Computed values

merenskyite (PdTe₂), under an applied pressure of 6 GPa / PBEsol / change in volume -6.804 %
hexagonal WReS₂Se₂ [#187], under an applied pressure of 6 GPa / PBE+D3(BJ) / change in volume -8.648 %
rhombohedral Cu₂Co₃Ni₃ [#166], under an applied pressure of 10 GPa / PBE / change in volume -4.858 %
trigonal Zr₂Si₃C₃Sn₂ [#156], under an applied pressure of 6 GPa / r2SCAN / change in volume -4.586 %
trigonal CdZnO₂ [#156], under an applied pressure of 20 GPa / PBEsol / change in volume -12.55 %
hexagonal Na₂S [#194], under an applied pressure of 4 GPa / PBE / change in volume -11.15 %
GeSi5N8 [R-3m], at 3 GPa / PBEsol / change in volume -0.979 %
hexagonal ScNbAs₂ [#187], under an applied pressure of 10 GPa / PBEsol / change in volume -6.723 %
rhombohedral MgScAlO₄ [#160], under an applied pressure of 4 GPa / PBEsol / change in volume -2.164 %
tetragonal HfO₂ [#137], under an applied pressure of 8 GPa / PBE / change in volume -4.010 %
ReSSe [P63mc], at 2 GPa / PBE+D3(BJ) / change in volume -3.307 %
rhombohedral TiSiO₄ [#166], under an applied pressure of 2 GPa / PBE / change in volume -1.770 %
tetragonal SnZnO₂ [#99], under an applied pressure of 3 GPa / PBE+D3(BJ) / change in volume -8.301 %
trigonal Ti₂MoN₃ [#164], under an applied pressure of 1.5 GPa / PBEsol / change in volume -0.456 %
tetragonal NbZr₃O₈ [#139], under an applied pressure of 1.5 GPa / r2SCAN / change in volume -0.560 %
tetragonal SrCaHf₂O₆ [#123], under an applied pressure of 8 GPa / LDA / change in volume -3.790 %